## CdZn3Se4 in P-4m2, (114) surface, ending in CdZn3Se4 over CdZn3Se4, from the bulk band edges
HSE06 results
EA: 4.13 eV

## (101) Hg2Cd surface in I4/mmm, no. 139, Hg-terminated, with Hg beneath
r2SCAN results
vacuum work function: 4.25 eV

## Pb3SnTe4 in P4/mmm, no. 123, vacancy on the tellurium sublattice, site 1d at 0.5 0.5 0.5, in the growth that favours it most
r²SCAN+rVV10 with HSE06 band edges results
remark: further charges may be stable
ΔH_f (E_F = E_VBM + E_g/2): 1.70 eV

## BiAl2Se4 in P4/nnc, no. 126, iodine substituting for selenium, in the growth that favours it most
r²SCAN+rVV10 with HSE06 band edges results
ΔH_f (E_F = E_VBM + E_g/2): 1.01 eV

## Ba6Au2Al in Fmmm
r²SCAN+rVV10 results
computed E_g (1L): 0.00 eV

## (10-11) MnBe2 surface in P6_3/mmc, no. 194, terminated by a half-occupied layer of Be, with 2 Be beneath
r2SCAN results
Be surface-atom displacement along the outward normal, referenced to the slab center: -0.20 angstrom

## BaMn3O6 in C2/m, no. 12
r²SCAN+U results
V/N: 11.7 Å3/atom

## (101) RuSi4P4 surface in P1, no. 1, P-terminated, with P and Si beneath, from the bulk band edges
HSE06 results
EA: 3.66 eV

## (010) orthorhombic BiFeO3 surface, terminated by a half-occupied layer of BiO, with O beneath, from the bulk band edges
r²SCAN+U results
E_vac − E_VBM: 5.30 eV

## 2H-WSe2, tungsten divacancy
HSE06 results
remark: v_W–v_W(-3) may not be converged
total magnetisation (charge state -3): 1 Bohr magnetons

## Pb2SmAl3O8 in Pn-3m, no. 224, samarium-on-lead antisite defect
r²SCAN with HSE06 band edges results
remark: further charges may be stable; The perfect crystal gains by a distortion that a defect or a carrier set off in another calculation, so it is probably unstable at 0 K, and these numbers are for the undistorted form
emission linewidth at room temperature for hole capture by the 0 charge state: 0.63 eV

## ordered CdTe0.5Se0.5 in P-4m2, no. 115, tellurium-on-cadmium antisite defect
r²SCAN+rVV10 with HSE06 band edges results
remark: further charges may be stable
no-phonon line energy for electron trapping by the defect in charge state +1: 0.86 eV
lattice relaxation energy for electron capture by the +1 charge state: 0.55 eV
mean energy of the phonons coupled to electron capture by a center of charge +1: 13 meV
classical energy barrier to non-radiative electron capture by the defect in charge state +1: 0.04 eV